Simulation summary

| Crystal | Space group | System | Functional | Remark | Result |
|---|---|---|---|---|---|
| ordered Sn0.125Ge0.875 | R3, rhombohedral | +2.4% isotropic strain within the (0001) plane | DFT (PBE) | - | mean density of states in a window of roughly ±0.2 eV centred on EF 0.301 states/eV per atom; E_strain 6.965 meV atom⁻¹; mean biaxial stress (tension positive) 1.976 GPa |
| Gd-Rh compound GdRh5 | P6/mmm, hexagonal | - | PBE+U | doubtful | mean density of states in a window of roughly ±0.2 eV centred on EF 1.221 states/eV per atom; spin polarization near the Fermi level -2.56 % |